## Zr5Sb3S [P6_3/mcm]
DFT (r2SCAN) results
plasma frequency: 2.86 eV
r.m.s. Fermi speed: 3.68 ×10⁵ m/s
ρλ: 24.1 ×10⁻¹⁶ Ω m²
lowest plasma frequency ω_p: 2.42 eV
maximum plasma frequency: 3.57 eV
figure of merit ρλ along the optimal transport axis: 15.9 ×10⁻¹⁶ Ω m²

## MoAlP [I4mm]
DFT (r2SCAN) results
plasma frequency: 1.81 eV
r.m.s. Fermi speed: 4.60 ×10⁵ m/s
ρλ: 69.3 ×10⁻¹⁶ Ω m²
lowest plasma frequency ω_p: 1.27 eV
maximum plasma frequency: 2.03 eV
figure of merit ρλ along the optimal transport axis: 56.2 ×10⁻¹⁶ Ω m²

## Pa5Zr [C2/m]
DFT (r2SCAN) results
plasma frequency: 4.75 eV
r.m.s. Fermi speed: 3.44 ×10⁵ m/s
ρλ: 8.29 ×10⁻¹⁶ Ω m²
lowest plasma frequency ω_p: 3.72 eV
maximum plasma frequency: 5.78 eV
figure of merit ρλ along the optimal transport axis: 6.36 ×10⁻¹⁶ Ω m²

## Ca3Ni2Sn3 [Cmcm]
DFT (r2SCAN) results
plasma frequency: 3.35 eV
r.m.s. Fermi speed: 3.79 ×10⁵ m/s
ρλ: 18.6 ×10⁻¹⁶ Ω m²
lowest plasma frequency ω_p: 2.70 eV
maximum plasma frequency: 4.27 eV
figure of merit ρλ along the optimal transport axis: 12.2 ×10⁻¹⁶ Ω m²

## HfZrFe4 [F-43m]
DFT (r2SCAN) results
plasma frequency: 3.87 eV
r.m.s. Fermi speed: 3.93 ×10⁵ m/s
ρλ: 13.6 ×10⁻¹⁶ Ω m²
degree of spin polarization of the current: 20 %

## LaZrSe3 [Cmcm]
r²SCAN+rVV10 results
plasma frequency: 2.57 eV
r.m.s. Fermi speed: 4.46 ×10⁵ m/s
ρλ: 35.1 ×10⁻¹⁶ Ω m²
lowest plasma frequency ω_p: 1.17 eV
maximum plasma frequency: 3.65 eV
figure of merit ρλ along the optimal transport axis: 18.4 ×10⁻¹⁶ Ω m²

## CaY2Cu9 [R-3m]
DFT (r2SCAN) results
plasma frequency: 4.11 eV
r.m.s. Fermi speed: 4.16 ×10⁵ m/s
ρλ: 13.4 ×10⁻¹⁶ Ω m²
lowest plasma frequency ω_p: 4.01 eV
maximum plasma frequency: 4.16 eV
figure of merit ρλ along the optimal transport axis: 12.9 ×10⁻¹⁶ Ω m²

## HfNb3 [Cmcm]
DFT (r2SCAN) results
plasma frequency: 5.10 eV
r.m.s. Fermi speed: 3.90 ×10⁵ m/s
ρλ: 8.20 ×10⁻¹⁶ Ω m²
lowest plasma frequency ω_p: 4.84 eV
maximum plasma frequency: 5.27 eV
figure of merit ρλ along the optimal transport axis: 7.65 ×10⁻¹⁶ Ω m²

## Ti5CO2N2 [R-3m]
DFT (r2SCAN) results
plasma frequency: 5.30 eV
r.m.s. Fermi speed: 4.53 ×10⁵ m/s
ρλ: 8.72 ×10⁻¹⁶ Ω m²
lowest plasma frequency ω_p: 2.94 eV
maximum plasma frequency: 6.15 eV
figure of merit ρλ along the optimal transport axis: 6.72 ×10⁻¹⁶ Ω m²

## Y2Mn5Co12 [R-3m]
DFT (r2SCAN) results
plasma frequency: 2.91 eV
r.m.s. Fermi speed: 3.26 ×10⁵ m/s
ρλ: 24.5 ×10⁻¹⁶ Ω m²
lowest plasma frequency ω_p: 2.79 eV
maximum plasma frequency: 3.15 eV
figure of merit ρλ along the optimal transport axis: 21.4 ×10⁻¹⁶ Ω m²

## Nb2Ru3Sn [Cmmm]
DFT (r2SCAN) results
plasma frequency: 4.02 eV
r.m.s. Fermi speed: 3.36 ×10⁵ m/s
ρλ: 10.8 ×10⁻¹⁶ Ω m²
lowest plasma frequency ω_p: 2.42 eV
maximum plasma frequency: 5.22 eV
figure of merit ρλ along the optimal transport axis: 6.26 ×10⁻¹⁶ Ω m²

## Nb3V4W2 [P-3m1]
DFT (r2SCAN) results
plasma frequency: 4.75 eV
r.m.s. Fermi speed: 3.36 ×10⁵ m/s
ρλ: 8.22 ×10⁻¹⁶ Ω m²
lowest plasma frequency ω_p: 4.61 eV
maximum plasma frequency: 4.82 eV
figure of merit ρλ along the optimal transport axis: 7.70 ×10⁻¹⁶ Ω m²

## Y2B3C [Pmm2]
DFT (r2SCAN) results
plasma frequency: 4.83 eV
r.m.s. Fermi speed: 6.87 ×10⁵ m/s
ρλ: 14.9 ×10⁻¹⁶ Ω m²
lowest plasma frequency ω_p: 4.40 eV
maximum plasma frequency: 5.40 eV
figure of merit ρλ along the optimal transport axis: 11.7 ×10⁻¹⁶ Ω m²

## Pd2Ag5 [C2/m]
DFT (r2SCAN) results
plasma frequency: 6.57 eV
r.m.s. Fermi speed: 10.4 ×10⁵ m/s
ρλ: 12.3 ×10⁻¹⁶ Ω m²
lowest plasma frequency ω_p: 5.93 eV
maximum plasma frequency: 7.13 eV
figure of merit ρλ along the optimal transport axis: 10.8 ×10⁻¹⁶ Ω m²

## Zr4ZnSb [P4/mcc]
DFT (r2SCAN) results
plasma frequency: 2.98 eV
r.m.s. Fermi speed: 2.96 ×10⁵ m/s
ρλ: 17.7 ×10⁻¹⁶ Ω m²
lowest plasma frequency ω_p: 2.86 eV
maximum plasma frequency: 3.21 eV
figure of merit ρλ along the optimal transport axis: 17.2 ×10⁻¹⁶ Ω m²

## YbNi2Ge [P6_3/mmc]
DFT (r2SCAN) results
plasma frequency: 4.67 eV
r.m.s. Fermi speed: 3.84 ×10⁵ m/s
ρλ: 9.21 ×10⁻¹⁶ Ω m²
lowest plasma frequency ω_p: 3.85 eV
maximum plasma frequency: 5.03 eV
figure of merit ρλ along the optimal transport axis: 8.13 ×10⁻¹⁶ Ω m²